DFT results

Formula; Case; Functional; Remark; Lower end of the Ru–Ru bond-length range [Å]; max. Ru-Ru bond distance [Å]; r(Ru_surf–F_ads) [Å]
O-precovered Ru(0001) (0.25 ML, hcp sites, 2×2); "surface Ru atom (bonded to 9 Ru, and to F of the adsorbate; 1.2 Å below the adsorbate-free surface's top heavy atom; one of 2 alike) beside reacted F2 (split into 2 × F (on Ru)), surface coverage 0.99 nm⁻²"; r2SCAN+rVV10; other products may be lower; 2.57; 2.72; 1.92